Simulation summary

crystal; symmetry; functional; vacuum potential step across an isolated monolayer [eV]
LiH2PO2; No. 12; r²SCAN+rVV10; 0.00